DFT results

SevenNet-0 (machine-learned potential) gives LaCuO3(010) (space group Pbcm, #57) (19.0 Å thick film) a surface energy γ of 0.82 J m-2.

DFT-r2SCAN predicts that SrSiV2O8(10-10) (space group P-3, #147) (9.2 Å thick film) has a surface energy γ of 0.81 J m-2.

HSE12s predicts that Mg4La2IrRh(010) (space group Amm2, #38) (4.1 Å thick film) (remark: doubtful: it includes the strain energy of another functional's geometry) has a surface energy γ of 0.75 J m-2.

DFT-PBEsol gives the (101) surface of Mg5Pt3 (space group I4/mcm) (7.0 Å film) a surface energy γ of 1.19 J m-2.